Simulation summary

MoRu₂Co (space group P6̄m2), (112̄0)-oriented surface, 6.7 Å thick by r²SCAN+rVV10 → surface energy γ 2.92 J/m2
HfCu₂In (space group Fm3̄m), (110)-oriented surface, 4.5 Å thick by WC (remark: doubtful: it includes the strain energy of another functional's geometry) → surface energy γ 1.71 J/m2
RuWO₅ (space group Pmma), (110)-oriented surface, 6.7 Å thick by LDA (remark: doubtful: it includes the strain energy of another functional's geometry) → surface energy γ 2.00 J/m2
CoPd₂ (space group Immm), (001)-oriented surface, 8.1 Å thick by PET-OMat-S (machine-learned potential) → surface energy γ 1.67 J/m2
SnTe₂ (space group P3̄m1), (0001)-oriented surface, 22.8 Å thick by MS-PBEl (remark: doubtful: it includes the strain energy of another functional's geometry) → surface energy γ 0.03 J/m2
Ni3Sn2Sb (space group Cmcm), (110) surface, 11.8 Å film by LDA (remark: doubtful: it includes the strain energy of another functional's geometry) → surface energy γ 1.47 J/m2
Y5AuSe4 (space group I4/m), (100) surface, 4.5 Å film by PBEsol → surface energy γ 1.00 J/m2
PdCu3Ga3 (space group P63/m), (0001) surface, 10.4 Å film by rev-vdW-DF2 (remark: doubtful: it includes the strain energy of another functional's geometry) → surface energy γ 1.06 J/m2
TiCu₃O₄ (space group Cm), (010)-oriented surface, 7.3 Å thick by PBEsol → surface energy γ 0.61 J/m2
MnP-type VS, (010)-oriented surface, 6.3 Å thick by PBEsol → surface energy γ 1.23 J/m2
CrNi₅Zn₄ (space group P4/mmm), (110)-oriented surface, 3.6 Å thick by r2SCAN → surface energy γ 2.01 J/m2
Tl₃SeF (space group P2₁/m), (010)-oriented surface, 4.2 Å thick by BEEF-vdW (remark: doubtful: it includes the strain energy of another functional's geometry) → surface energy γ 0.07 J/m2
Ta₇Ir₆ (space group R3̄m), (101̄1)-oriented surface, 13.4 Å thick by HSE06 (remark: doubtful: it includes the strain energy of another functional's geometry) → surface energy γ 3.04 J/m2
CaSn₂S₃ (space group I4/mmm), (110)-oriented surface, 11.4 Å thick by HSEsol (remark: doubtful: it includes the strain energy of another functional's geometry) → surface energy γ 0.14 J/m2
Nb₄InC₂P (space group P6̄m2), (112̄0)-oriented surface, 4.8 Å thick by HSE06 (remark: doubtful: it includes the strain energy of another functional's geometry) → surface energy γ 2.42 J/m2
ordered Cd₀.₅Hg₀.₅S (space group P3m1), (112̄0)-oriented surface, 6.2 Å thick by r2SCAN (remark: doubtful: it includes the strain energy of another functional's geometry) → surface energy γ 0.34 J/m2
BaTeSe (space group Imm2), (100)-oriented surface, 8.7 Å thick by HSE06 (remark: doubtful: it includes the strain energy of another functional's geometry) → surface energy γ 0.42 J/m2
IrCuZnGa (space group I4̄m2), (100)-oriented surface, 9.5 Å thick by HSE06 (remark: doubtful: it includes the strain energy of another functional's geometry) → surface energy γ 1.50 J/m2
LaCo₂Ga₅ (space group Immm), (010)-oriented surface, 6.8 Å thick by PBEsol → surface energy γ 1.43 J/m2
ordered PbSe₀.₅Te₀.₅ (space group P4/nmm), (110)-oriented surface, 9.4 Å thick by LDA (remark: doubtful: it includes the strain energy of another functional's geometry) → surface energy γ 0.34 J/m2
BaIrPtGa₂ (space group P4/nmm), (100)-oriented surface, 10.9 Å thick by HSE06 (remark: doubtful: it includes the strain energy of another functional's geometry) → surface energy γ 1.04 J/m2
Ba₄Zn₂In (space group R3̄m), (101̄1)-oriented surface, 14.6 Å thick by r²SCAN+SOC → surface energy γ 0.45 J/m2
Ga₂AlB₂As₅ (space group R3m), (112̄0)-oriented surface, 3.7 Å thick by HSE06 (remark: doubtful: it includes the strain energy of another functional's geometry) → surface energy γ 0.42 J/m2
rock salt KBr (space group Fm3̄m), (001)-oriented surface, 19.7 Å thick by PBEsol → surface energy γ 0.12 J/m2
La2Sc2BiSb (space group I4mm), (100) surface, 4.5 Å film by AM05 → surface energy γ 1.10 J/m2
Rh₂Pd₃ (space group R3̄m), (101̄1)-oriented surface, 9.4 Å thick by mBEEF (remark: doubtful: it includes the strain energy of another functional's geometry) → surface energy γ 1.79 J/m2
Sc₅CO₅ (space group C2/m), (100)-oriented surface, 9.4 Å thick by r2SCAN → surface energy γ 2.59 J/m2
Ti₆In₂N (space group Fm3̄m), (111)-oriented surface, 9.5 Å thick by r²SCAN+SOC (remark: doubtful: it includes the strain energy of another functional's geometry) → surface energy γ 1.79 J/m2
NaAlSi (space group P4/nmm), (100)-oriented surface, 8.2 Å thick by PET-OMAD-S (machine-learned potential) → surface energy γ 0.70 J/m2
CoPtNi₂Al₂ (space group P4mm), (110)-oriented surface, 6.0 Å thick by HSE06 (remark: doubtful: it includes the strain energy of another functional's geometry) → surface energy γ 1.56 J/m2
MnZrS₃ (space group P2₁/m), (100)-oriented surface, 13.9 Å thick by LDA (remark: doubtful: it includes the strain energy of another functional's geometry) → surface energy γ 1.14 J/m2
Ba2Ag (space group I4/mmm), (101) surface, 11.7 Å film by HSEsol+SOC (remark: doubtful: it includes the strain energy of another functional's geometry) → surface energy γ 0.54 J/m2